Calculated properties

compound, case, method, remark, peak electron-impact TICS [Å²]
gaseous SbHF, name: fluorohydridoantimony, binary-encounter-Bethe (BEB) theory on G0W0 levels//ωB97X-D3(BJ), this method missed its lab check, 5.94